1. Ag₂CdGeTe₃S (No. 1): r2SCAN+D3(BJ) (remark: doubtful: it includes the strain energy of another functional's geometry) mixing enthalpy with respect to I-4 Ag₂CdGeTe₄ and I-4 Ag₂CdGeS₄ 15.88 meV per atom